a free-standing (001) film of 6 cation layers cut from tetragonal (P42/nmc) HfO2, indexed on a 3.6 × 3.6 × 5.2 Å cell, with 2 HF taken up on each face per 25 Å² cell | r2SCAN on r2SCAN+rVV10 geometries (remark: not checked against measurements; it may have no barrier to the lower form; sensitive to the arrangement of H; only metastable) | magnitude of the vacuum-level step across the film: 0.02 eV